Relaxed structures from a DFT study of Zn on Sb's site in BiSbTe3 (P2/m)

They can include metastable forms and reference structures, such as a clean host or a free molecule. Learned potentials proposed many of the starting structures, and made any amorphous part.

A periodic cell (Bi10Sb9Te30Zn, net moment 1 μB), relaxed in DD-RSH-CAM:
50
Lattice="-7.5259 8.6777 0.0044 5.0161 4.3389 10.3884 2.5098 8.6777 -10.3928" pbc="T T T"
Sb 1.246 10.882 -8.322
Bi -2.512 13.04 -8.272
Te 0.101 8.656 -6.656
Te 0.085 12.979 -6.671
Te 3.717 10.857 -6.578
Te -3.754 15.18 -6.559
Te -1.394 10.841 -3.806
Te -1.204 6.51 -3.738
Te 2.474 8.589 -3.711
Te 2.468 13.114 -3.678
Te -1.206 15.2 -3.721
Te -5.1 13.03 -3.641
Zn 1.183 10.843 -3.193
Sb 1.23 6.502 -1.964
Bi -2.459 8.662 -1.972
Sb -6.285 10.816 -1.963
Bi -2.496 13.005 -1.988
Bi 5.022 12.985 -1.96
Sb 1.208 15.142 -1.953
Bi -2.497 17.367 -1.989
Te 0.003 4.337 0.031
Te -3.763 6.503 0.047
Te 3.734 6.51 0.009
Te -7.499 8.675 0.024
Te -3.741 10.848 0.042
Te 0.036 13.001 0.037
Te 3.762 15.181 0.035
Te 0.012 17.346 0.031
Te -0.001 8.669 0.058
Te 3.822 10.864 0.097
Sb -1.184 6.614 1.929
Sb -1.199 15.118 1.926
Sb 6.232 10.838 1.995
Sb -1.228 10.854 2.021
Bi 2.501 4.366 2.069
Bi -5.041 8.666 2.108
Bi 2.542 8.711 2.119
Bi 2.498 13.028 2.08
Te -2.384 8.683 3.706
Te 5.125 8.672 3.716
Te -2.402 13 3.703
Te 1.237 6.536 3.768
Te 1.213 10.847 3.82
Te 1.128 15.175 3.754
Te 3.815 6.497 6.671
Te -0.091 8.678 6.743
Te -3.717 10.853 6.661
Te -0.084 13.016 6.754
Bi 2.516 8.655 8.382
Sb -1.273 10.833 8.429

A periodic cell (Bi10Sb9Te30Zn, charge +1), relaxed in DD-RSH-CAM:
50
Lattice="-7.5259 8.6777 0.0044 5.0161 4.3389 10.3884 2.5098 8.6777 -10.3928" pbc="T T T"
Sb 1.265 10.777 -8.352
Bi -2.51 13.028 -8.32
Te 0.164 8.651 -6.707
Te 0.114 12.949 -6.66
Te -3.694 15.198 -6.569
Te 2.632 12.879 -3.89
Te -1.196 6.486 -3.789
Te -1.372 10.861 -3.715
Te -5.152 12.977 -3.708
Te -1.232 15.205 -3.724
Te 2.418 10.135 -3.392
Bi -2.555 8.624 -2.062
Sb -6.266 10.744 -2.052
Sb 1.119 6.308 -1.956
Bi -2.597 13.026 -2.041
Bi 5.096 13.009 -2.029
Sb 1.173 15.072 -1.98
Bi -2.478 17.505 -2.013
Zn 0.457 10.716 -1.681
Te 0.064 4.387 -0.144
Te 0.103 12.903 -0.104
Te 3.793 15.178 -0.051
Te 0.044 17.24 -0.114
Te -3.726 6.433 0
Te 3.775 6.562 0.015
Te -7.474 8.64 0.004
Te -0.005 8.643 0.024
Te -3.726 10.823 -0.014
Te 3.907 10.865 0.135
Bi 2.566 4.359 1.979
Bi -5.008 8.618 2.008
Bi 2.508 8.694 2.031
Sb -1.241 10.782 1.996
Sb 6.263 10.849 1.965
Bi 2.47 13.017 2.031
Sb -1.295 15.201 2.036
Sb -1.257 6.471 2.07
Te 1.275 2.135 3.648
Te -2.361 8.646 3.695
Te 5.122 8.642 3.696
Te -2.413 12.979 3.678
Te 1.179 15.178 3.743
Te 1.241 6.469 3.756
Te 1.242 10.872 3.773
Te 3.822 6.466 6.597
Te -0.098 8.664 6.644
Te -3.613 10.865 6.635
Te -0.088 12.974 6.651
Bi 2.435 8.602 8.296
Sb -1.208 10.782 8.363
